DFT results

According to DFT-r2SCAN, yttrium ultraphosphate (P1, no. 1) has an effective hole mass along a direction tilted 7° from the normal to the b–c plane of 16 m_0 and a hole effective mass m_h* at 9° to the [01−1] axis of 43 m_0.